When alpha-tantalum hemicarbide (P-3m1) is calculated with AM05, the mean density of states in a window of roughly ±0.4 eV centred on EF is 0.288 states/eV per atom. We ran r2SCAN on a neutral Au vacancy in Au2Sn3 (P63/mmc) (40-atom cell) and found that its mean density of states in a window of roughly ±0.4 eV centred on EF is 0.394 states/eV per atom. We ran r2SCAN+SOC on a neutral calcium vacancy in tetragonal CuAuCa2 (P4/mmm) (32-atom simulation cell) and found that its mean density of states in a window of roughly ±0.4 eV centred on EF is 0.586 states/eV per atom. We ran r2SCAN on a neutral H interstitial in HfTi2C2N (I4mm) (30-atom cell) and found that its mean density of states in a window of roughly ±0.4 eV centred on EF is 0.257 states/eV per atom.